At the WC level, SnGe4C (space group P3m1, trigonal) shows a DOS near EF (about ±0.2 eV) of 0.166 states/eV per atom. According to rev-vdW-DF2, Sn2In2Te5 (space group P-3m1, trigonal) has a DOS near EF (about ±0.2 eV) of 0.282 states/eV per atom. At the r2SCAN level, NbRu5Al4 (space group P4/mmm, tetragonal) (at 6 GPa) shows a DOS near EF (about ±0.2 eV) of 0.570 states/eV per atom. At the LDA (VWN) level, Ag2Al (space group Cmcm, orthorhombic) shows a DOS near EF (about ±0.2 eV) of 0.272 states/eV per atom. At the HSE06 level, As4Te3 (space group R-3m, rhombohedral) (-0.8% biaxial strain in the (0001) plane) (remark: doubtful) shows a DOS near EF (about ±0.2 eV) of 0.097 states/eV per atom. At the rVV10 level, CuFePb (space group P4/nmm) shows a DOS near EF (about ±0.2 eV) of 0.634 states/eV per atom, a spin polarization around the Fermi energy of -32.07 %, a Hill shear modulus of 27.42 GPa, a Young's modulus (Voigt–Reuss–Hill average) of 72.69 GPa, a stiffness matrix element C11 of 108.6 GPa and a stiffness matrix element C12 of 85.16 GPa. According to r2SCAN, Zr2Au4Zn3 (space group C2/m) has a DOS near EF (about ±0.2 eV) of 0.410 states/eV per atom. According to MS-PBEl, W2Mo2Ni (space group P1) (+1.5% biaxial strain in the (001) plane) has a DOS near EF (about ±0.2 eV) of 0.908 states/eV per atom.